Computed values

Formula & Space group & Case & Theory & Result \\
\hline
IrBa2O4 & I4/mmm & +0.5% biaxial strain in the (110) plane & PET-MAD-S 1.6 (machine-learned potential) & average volume per atom 15.4 Å^3/atom \\
Cu5Mg & P6/mmm & - & DFT (LDA) & calculated bandgap 0.00 eV \\
ordered GaP0.5As0.5 & Pmn2_1 & - & DFT (r2SCAN) & density 4.748 g/cc; average nearest-neighbor distance ⟨dNN⟩ 2.381 Å; unit-cell parameter a 3.932 Å; lattice constant b 7.867 Å; c-axis lattice parameter 5.548 Å; mean Ga-site bond distance (CN = 4) 2.407 Å \\
Sc2SbTe & R-3m & - & PET-OMat-S (machine-learned potential) & average volume per atom 25.6 Å^3/atom \\